Compound	Symmetry	Case	Theory	εzz (z normal to the (0001) plane) [%]
Hf2ZrSe4Te2	P-3m1, no. 164	+0.5% biaxial strain in the (0001) plane	r2SCAN+D3(BJ)	-0.279